Computed values

1. CsSbO3 (P21/m): DFT-r2SCAN total magnetic moment per atom 0.00 Bohr magnetons per atom
2. SrAg2In (Pmma): DFT-r2SCAN total magnetic moment per atom 0.00 Bohr magnetons per atom
3. trigonal LaMg2P2 (P-3m1, No. 164): DFT-PBE total magnetic moment per atom 0.00 Bohr magnetons per atom
4. tetragonal Ra2Mg (I4/mmm, No. 139): DFT-r2SCAN total magnetic moment per atom 0.00 Bohr magnetons per atom
5. hexagonal Hf2Se (P63/mmc, No. 194): DFT-r2SCAN total magnetic moment per atom 0.00 Bohr magnetons per atom
6. orthorhombic NaLiAu (Pnma, No. 62): DFT-PBE total magnetic moment per atom 0.00 Bohr magnetons per atom
7. monoclinic NaAsS2 (C2/c, No. 15): DFT-r2SCAN total magnetic moment per atom 0.00 Bohr magnetons per atom
8. orthorhombic Mo3B2 (Cmmm, No. 65): DFT-PBEsol total magnetic moment per atom 0.00 Bohr magnetons per atom
9. cubic Li3Bi (Fm-3m): r2SCAN+rVV10 total magnetic moment per atom 0.00 Bohr magnetons per atom
10. Li2AuBi (F-43m): r2SCAN+rVV10 total magnetic moment per atom 0.00 Bohr magnetons per atom
11. hexagonal GaHfTa2N2 (P63/mmc, No. 194): DFT-r2SCAN total magnetic moment per atom 0.00 Bohr magnetons per atom
12. Li3V2(PO4)3 (R-3): r2SCAN+U total magnetic moment per atom 0.20 Bohr magnetons per atom